DFT results

MgInIO$_6$ [P-31c]; DFT (r2SCAN); electron density of states mass: 0.37 m_e; effective density of conduction states at 300 K: 5.7e+18 per cm³; distance to the next conduction band: 1.30 eV; hole mass: 6.9 m_e; hole density of states mass: 19 m_e; effective density of valence states at 300 K: 2.1e+21 per cm³
BaFeN$_3$ [Cmcm]; DFT (r2SCAN); mean Bader charge (Ba): 1.50 e; mean Bader charge (Fe): 1.26 e; mean Bader charge (N): -0.92 e
ScRhSb [F-43m]; DFT (r2SCAN); electrons per atom (filled shells, Sb 5p): 3.7; band centre from the Fermi level (filled shells, Sb 5p): -3.04 eV
ErCoSn [Pnma]; DFT (r2SCAN); plasma frequency: 1.56 eV; rms Fermi velocity: 1.93 ×10⁵ m/s; resistivity times mean free path: 42.9 ×10⁻¹⁶ Ω m²; lowest plasma frequency: 1.48 eV; highest plasma frequency: 1.62 eV; resistivity times mean free path along best axis: 42.3 ×10⁻¹⁶ Ω m²
NaPu5Cl12 [C2/m]; hybrid DFT (HSE06); theoretical gap of one spin: 6.35 eV
Cs$_2$PbCoBr$_6$ [C2/m]; r2SCAN+U+rVV10 shifted to the HSE06 gap; refractive index at 589 nm (at 10° from b): 1.93; refractive index at 589 nm (at 15° from a): 1.93; refractive index at 589 nm (at 5° from c): 2.01
stillwellite-type SrBPO$_5$; DFT (r2SCAN); electrons per atom (filled shells, B 2p): 1.1; band centre from the valence band top (filled shells, B 2p): -6.49 eV; electrons per atom (filled shells, P 3p): 1.1; band centre from the valence band top (filled shells, P 3p): -5.50 eV; electrons per atom (filled shells, O 2p): 5.0; band centre from the valence band top (filled shells, O 2p): -3.30 eV
monoclinic As1 F3 I1 [No. 7]; hybrid DFT (HSE06); theoretical band gap with spin-orbit coupling: 0.00 eV
TlSr$_2$NbO$_6$ [P2$_1$/c]; DFT (r2SCAN); nearest neighbours (Nb–O): 1.99 Å; nearest neighbours (Tl–O): 2.24 Å; nearest neighbours (Sr–O): 2.49 Å
LiTaO3 [C2/m]; DFT (r2SCAN); energy above hull: 62 meV/atom; cohesive energy: 6.50 eV/atom; density: 6.54 g/cm³; formation energy with spin-orbit coupling: -2.881 eV/atom; vs lab value: LiTaO3 (3m, R3c): density = 7.45 g/cm³ (single crystal); LiTaO3 (hexagonal, R3c): formation enthalpy = -1419.2 kJ/mol, or -2.9418 eV/atom (298 K)
HgInVI$_6$ [P312]; hybrid DFT (HSE06); sizes of the largest moments within atomic spheres (V): 2.66 μB; sizes of the largest moments within atomic spheres (Hg): 0.33 μB
Tm(SO$_4$)(OH) [P2$_1$/c]; DFT (r2SCAN); electrons per atom (filled shells, Tm 5d): 1.2; band centre from the valence band top (filled shells, Tm 5d): -3.77 eV; electrons per atom (filled shells, H 1s): 0.3; band centre from the valence band top (filled shells, H 1s): -5.20 eV; electrons per atom (filled shells, S 3p): 1.2; band centre from the valence band top (filled shells, S 3p): -6.26 eV